We ran PBEsol on an As substitutional on Te in Na3TeF (space group No. 166) (1-in-7 replacement) and found that its substitution energy E_sub is 2.61 eV.
When an Y substitutional on Sc in LaScAl2 intermetallic (space group No. 225) (1-in-8 replacement) is calculated with PBEsol, the substitution energy E_sub is -0.02 eV.
We ran BEEF-vdW on Zr substituting for Al (4-fold site) in Ca2Al2O5 (space group Ima2) (1 in 8) (remark: doubtful: it includes the strain energy of another functional's geometry) and found that its substitution energy E_sub is 1.97 eV.
When a B substitutional on C in GeSiCSn (space group No. 24) (1-in-8 replacement) is calculated with SevenNet-0 (machine-learned potential), the substitution energy E_sub is -0.72 eV.
When a Mn substitutional on Co in lanthanum iridium cobalt silicide (LaIrCoSi2) (space group No. 119) (1-in-5 replacement) is calculated with MS-PBEl (remark: doubtful: it includes the strain energy of another functional's geometry), the substitution energy E_sub is 0.50 eV.
When a Zn substitutional on Ga in LaAu5Ga2Sn intermetallic (space group No. 123) (1-in-8 replacement) is calculated with HSE06, the substitution energy E_sub is 0.34 eV.
We ran optB86b-vdW on Re substituting for Lu in M-type LuTaO4 (space group C2/c) (1 in 4) (remark: doubtful: it includes the strain energy of another functional's geometry) and found that its substitution energy E_sub is 9.94 eV.
We ran r2SCAN on Cr substituting for Ti in L12 TiIr3 (space group Pm-3m) (1 in 8) and found that its substitution energy E_sub is 2.42 eV.